{"compound": "Ba2CaAl", "space_group": "P4/mmm", "system": "in the Sr2CaAl lattice", "method": "r2SCAN", "out-of-plane (c-axis) ρλ product [10⁻¹⁶ Ω m²]": 41.78}
{"compound": "Al4SnSb", "space_group": "P4/mmm", "method": "PBEsol", "out-of-plane (c-axis) ρλ product [10⁻¹⁶ Ω m²]": 6.755}